DFT results

Q: What does r2SCAN+U give for monoclinic Mn3In2Sb3O14 [C2/m, monoclinic]?
A: The magnetisation μ0M is 0.18 T.

Q: What does r2SCAN give for tetragonal Hf3Cu4 [I4/mmm, tetragonal]?
A: The magnetisation μ0M is 0.030 T and the spin polarisation at the Fermi level is 2 %.

Q: What does r2SCAN give for orthorhombic Ba2CuGa3 [Pmm2, orthorhombic]?
A: The magnetisation μ0M is 0.048 T and the spin polarisation at the Fermi level is -35 %.

Experimentally, CrAlGe (TiSi2 type, orthorhombic, Fddd) has a saturation moment per atom of 0.138 μB (5 K, Arrott plot).
Q: What does r2SCAN give for CrAlGe [F222]?
A: The magnetisation μ0M is 0.14 T and the spin polarisation at the Fermi level is 34 %.

Task: estimate the r2SCAN+rVV10 result for trigonal PuCl2 [P-3m1, trigonal].
Answer: magnetisation μ0M 0.89 T and spin polarisation at the Fermi level 100 %

Q: What does r2SCAN+rVV10 give for monoclinic Cs3AcNp2Te6 [C2/m, monoclinic]?
A: The magnetisation μ0M is 0.18 T.

Task: estimate the r2SCAN+U result for monoclinic Na2NiCl2F2 [C2/m, monoclinic].
Answer: magnetisation μ0M 0.20 T

Task: estimate the r2SCAN+rVV10 result for cubic Fr2NaAmI6 [Fm-3m, cubic].
Answer: magnetisation μ0M 0.15 T

Q: What does r2SCAN give for trigonal Sc3ZrZn8 [P3m1, trigonal]?
A: The magnetisation μ0M is 0.13 T and the spin polarisation at the Fermi level is -5 %.

Task: estimate the r2SCAN+rVV10 result for orthorhombic BaVSe3 [Cmc21, orthorhombic].
Answer: magnetisation μ0M 0.093 T and spin polarisation at the Fermi level 92 %

Task: estimate the r2SCAN+rVV10 result for monoclinic Tl3Ce2NpSe6 [C2/m, monoclinic].
Answer: magnetisation μ0M 0.19 T

Q: What does r2SCAN give for tetragonal CrFe14Al [P4/mmm, tetragonal]?
A: The magnetisation μ0M is 2.03 T and the spin polarisation at the Fermi level is -31 %.

Q: What does r2SCAN+rVV10 give for orthorhombic Sc5In2Bi2 [Cmce, orthorhombic]?
A: The magnetisation μ0M is 0.043 T and the spin polarisation at the Fermi level is 27 %.

Task: estimate the r2SCAN result for Ba6PdPt [P-31c].
Answer: magnetisation μ0M 0.018 T and spin polarisation at the Fermi level -10 %

Task: estimate the r2SCAN result for LiTlRu2O8 [R-3].
Answer: magnetisation μ0M 0.13 T and spin polarisation at the Fermi level 100 %

Task: estimate the r2SCAN result for orthorhombic EuNH [Pnma, orthorhombic].
Answer: magnetisation μ0M 2.12 T and spin polarisation at the Fermi level 84 %